DFT results

When CaS in Fm-3m (on the lattice of SrS) is calculated with GGA-PBE, the computed minimum direct band gap is 3.122 eV. As measured, unstrained CaS (NaCl type, Fm-3m) has a smallest direct gap of 5.34 eV (single crystal, 2 K, direct gap at X point).
When tetragonal Ni8PdFe2Mn in P4mm (-0.75% axial strain in the [001] direction) is calculated with GGA-PBE, the mean density of states in a window of roughly ±0.4 eV centred on EF is 0.861 states/eV per atom, the spin polarisation of the electronic states near the Fermi level is -43.28 %, the largest local spin magnetic moment μ_spin is 3.353 Bohr magnetons, the energy difference ΔE with respect to the unstrained lattice is 0.310 meV atom⁻¹ and the uniaxial stress (+ tensile, − compressive) is -1.122 GPa.
We ran PBE+D3(BJ) on orthorhombic BeBrCl in Pbam (-3% uniaxial deformation along [001], cell otherwise fixed) and found that its electron effective mass m* is 0.58 m₀.
When hexagonal ReWS2Se2 in P-6m2 (biaxial ε∥ = +2.25%, (0001) plane) is calculated with optB88-vdW, the V/N is 20 A^3/atom.